Calculated properties

Formula  Symmetry  Functional  Self-consistent r2SCAN magnetocrystalline anisotropy constant K [MJ/m³]  MAE per magnetic atom (r2SCAN, self-consistent) [meV]
FeBrF₂  P4/nmm, no. 129  r²SCAN with spin-orbit coupling, self-consistent  -5.35  -2.701
YCo₄Ni  P6/mmm, no. 191  r²SCAN with spin-orbit coupling, self-consistent  4.85  0.497
Ba₂MnPoO₆  Fm3̄m, no. 225  r²SCAN with spin-orbit coupling, self-consistent  0.45  0.396
LiMnWCl6  P312  r²SCAN with spin-orbit coupling, self-consistent  1.26  0.800
VCoAsTe  P3m1, no. 156  r²SCAN with spin-orbit coupling, self-consistent  1.73  0.384
MnRuIrGa  F4̄3m, no. 216  r²SCAN with spin-orbit coupling, self-consistent  12.64  4.271
Co₂BiTe  P6̄m2, no. 187  r²SCAN with spin-orbit coupling, self-consistent  7.04  1.702
KCa₃OsO₆  R3̄c, no. 167  r²SCAN with spin-orbit coupling, self-consistent  12.55  11.482
CeCrOsO₆  P312, no. 149  r²SCAN with spin-orbit coupling, self-consistent  4.90  1.696
ordered Rb₀.₅Li₀.₅OsO₃  P6₃/mcm, no. 193  r²SCAN with spin-orbit coupling, self-consistent  40.07  19.51
orthorhombic perovskite NaOsO₃  -  r²SCAN with spin-orbit coupling, self-consistent  4.09  1.377
Hf₂MnFe₃  P6₃/mmc, no. 194  r²SCAN with spin-orbit coupling, self-consistent  1.22  0.111